First-principles data

Compound & Symmetry & Case & Functional & Result \\
\hline
CrFeTe2 & P-3m1 & (10-10) surface, 10.4 Å thick & DFT-PBEsol & specific surface energy 0.81 J m-2 \\
RbCd3HgAs3 & Pmm2 & - & PBEsol+D3(BJ) & calculated bandgap 0.00 eV \\
IrCoGeSi & P21 & (001) surface, 4.7 Å thick & DFT-PBEsol & density of states within about 0.2 eV of the Fermi energy 0.445 states/eV per atom \\
Au6Ag & C2/m & (001) surface, 19.1 Å thick & PET-OMAD-S (machine-learned potential) & specific surface energy 1.20 J m-2 \\